Computed values

Within GGA-PBEsol, the Cr8 Mo1(101) surface (I4/mmm) (5.4-Å-thick slab) is found to have an E_vac − EF of 4.23 eV.

Within r2SCAN+rVV10, Mo3ScCo8 (C2) (far pair) (remark: doubtful) is found to have a density of states within about 0.4 eV of the Fermi energy of 0.868 states/eV per atom, a spin polarization near EF of 0.43 %, a net spin magnetisation per cell of 16.26 Bohr magnetons and a largest single-site spin moment (m_max) of 1.762 Bohr magnetons.

Within r²SCAN, Ir3 O8 W1 (Immm) (remark: doubtful: the cell and its end members may not have kept one structure) is found to have a mixing enthalpy with respect to P42/mnm IrO2 and P42/mnm WO2 of -41.55 meV/atom.

the Cl1 K1 Mo1 O5 P1(100) surface (P4/nmm) (12.9-Å-thick slab) was studied in rMS-RPBEl, where its largest single-site spin moment (m_max) equals 0.860 Bohr magnetons.